crystal & space group & case & method & remark & result \\
\hline
α-quartz SiO$_2$ & - & Bi on the Si site & HSE06 & a charge may not be stable; a further charge may be stable; this method missed its lab check & q$_{min}$ (lowest stable charge state) -3 e \\
a-InGaZnO$_4$ (low density, 5.53 g/cc) & - & O atom (bonded to 1 In, 1 Ga and 1 Zn at 1.85 to 2.13 Å), quenched sample no. 1, free of defects & HSE06 on r²SCAN geometries & such values missed their lab check; a learned potential made the glass & ¹⁷O quadrupolar coupling constant C_Q 4.83 MHz \\
dimerized Si(100)-(2×1) slab with one Si–NH$_2$ and one Si–H bond per dimer (all Si–NH$_2$ on the same side of the row) & - & band of the scissor of NH2 bonded to Si (3 modes per cell) at the reacting site after the step N-H* + MoO2Cl2 → N-MoO2Cl* + HCl, 1.2 nm² per periodic cell & rev-vdW-DF2 & not checked against measurements; the product may have lower forms & IR band intensity per simulation cell (electric field along the surface normal) 23 km/mol \\
o-HfO$_2$ & Pca2$_1$, no. 29 & pair made of an interstitial H atom and interstitial O, charge 0, spin 1/2, about C1 symmetry, nucleus: O with 1 H at 0.99 Å and 3 Hf at 2.14 to 2.40 Å, part of the defect, 2.29 Å from the atom with the most spin & r²SCAN on HSE06 geometries & this charge is never the stable one; the electron may be partly the host's own & ¹⁷O quadrupolar coupling constant C$_Q$ -4.64 MHz; spin-up minus spin-down electron count in the atom's Voronoi cell 0.017 electrons \\